Cd2HgZnS4 (space group P3m1) | HISS | computed band gap 2.10 eV